DFT results

MoOF4 adsorbed on the Mo(110) surface precovered with 10.7 × 10^14 CO/cm², 1.12 nm² cell | r²SCAN+rVV10//rev-vdW-DF2 (remark: the same calculation in rev-vdW-DF2 missed its lab check on clean surfaces; a ligand has nearly left the adsorbed molecule; it may split as it lands; it binds differently on the clean surface) | E_ads − E_ads(clean surface), positive if weaker 2.78 eV
SiH2I2 adsorbed on Si-terminated C54-TiSi2(111) precovered with 4.4 CH3CH(CH3)O per nm², 1.36 nm² cell | r²SCAN+rVV10//rev-vdW-DF2 (remark: the same calculation in rev-vdW-DF2 missed its lab check on clean surfaces; the surface itself rearranges; the layer rearranges into a lower form than its reference; an adsorbed state may be short-lived; a pose with a barely broken bond is lower; it may split as it lands; the search may have missed a lower arrangement of the layer; it binds differently on the clean surface) | E_ads − E_ads(clean surface), positive if weaker 0.14 eV
HCO adsorbed on Rh(211) precovered with 1.7 (EtCp) per nm², 1.78 nm² cell | rev-vdW-DF2 (remark: this method missed its lab check on clean surfaces; the clean surface's cell may differ in width) | E_ads − E_ads(clean surface), positive if weaker -0.02 eV
TiF adsorbed on Al-terminated γ-TiAl(110) precovered with 17.5 Al per nm², 1.37 nm² cell | r²SCAN+rVV10//rev-vdW-DF2 (remark: the same calculation in rev-vdW-DF2 missed its lab check on clean surfaces; the energy of spin polarization is rev-vdW-DF2's; the slab's lower magnetic state isn't used) | E_ads − E_ads(clean surface), positive if weaker -0.07 eV
AlCl3 adsorbed on Al/Ni-terminated NiAl(110) precovered with 3.7 (Cp) per nm², 1.64 nm² cell | optB88-vdW//rev-vdW-DF2 (remark: the same calculation in rev-vdW-DF2 missed its lab check on clean surfaces; an adsorbed state may be short-lived; the clean surface's cell may differ in width; it binds differently on the clean surface) | E_ads − E_ads(clean surface), positive if weaker 0.42 eV
HCOOH adsorbate on the Ir(111) slab with a pre-existing adlayer of 1.9 Cp rings/nm², 1.61 nm² cell | RPBE//rev-vdW-DF2 (remark: the same calculation in rev-vdW-DF2 missed its lab check on clean surfaces; the layer has a lower arrangement that the search missed; the clean surface's cell may differ in width) | E_ads − E_ads(clean surface), positive if weaker 0.34 eV
SiI2 on Si-terminated Mo3Si(110) with 14.8 N atoms per nm² preadsorbed, 1.35 nm² cell | r²SCAN+rVV10//rev-vdW-DF2 (remark: the same calculation in rev-vdW-DF2 missed its lab check on clean surfaces; the surface itself rearranges; the layer rearranges into a lower form than its reference; an adsorbed state may be short-lived; the layer has a lower arrangement that the search missed; may include a further rebuilding of the surface) | E_ads − E_ads(clean surface), positive if weaker 2.12 eV
SiCl2SiCl3 adsorbed on the N-precovered (4.8 nm⁻²), Si-terminated (112) surface of tetragonal WSi2, 1.24 nm² cell | r²SCAN+rVV10//rev-vdW-DF2 (remark: the same calculation in rev-vdW-DF2 missed its lab check on clean surfaces; the surface itself rearranges; the layer rearranges into a lower form than its reference; an adsorbed state may be short-lived) | E_ads − E_ads(clean surface), positive if weaker 0.22 eV
HCOO adsorbed on Ru(10-15) precovered with 0.6 cymene per nm², 1.69 nm² cell, cymene: p-cymene | r²SCAN+rVV10//rev-vdW-DF2 (remark: the same calculation in rev-vdW-DF2 missed its lab check on clean surfaces; the search may have missed a lower arrangement of the layer; the clean surface's cell may differ in width) | E_ads − E_ads(clean surface), positive if weaker 0.09 eV
CoCp2 adsorbed on Co/Si-terminated CoSi(100) precovered with 6.4 Cl per nm², 1.56 nm² cell | optB88-vdW//rev-vdW-DF2 (remark: the same calculation in rev-vdW-DF2 missed its lab check on clean surfaces; includes a transfer of charge that depends on the cell, and is probably overstated; it binds differently on the clean surface) | E_ads − E_ads(clean surface), positive if weaker -0.96 eV
Ta(CH3)3Cl2 adsorbed on Si-terminated TaSi2(10-12) precovered with 13.8 H per nm², 1.53 nm² cell | RPBE//rev-vdW-DF2 (remark: the same calculation in rev-vdW-DF2 missed its lab check on clean surfaces; it binds differently on the clean surface) | E_ads − E_ads(clean surface), positive if weaker -0.51 eV
SiCl4 on δ-Ni2Si(100) in the b < a < c setting, Ni-terminated, precovered with Si (13.4 nm⁻²), 1.05 nm² cell | rev-vdW-DF2 (remark: this method missed its lab check on clean surfaces; it binds differently on the clean surface) | E_ads − E_ads(clean surface), positive if weaker 0.51 eV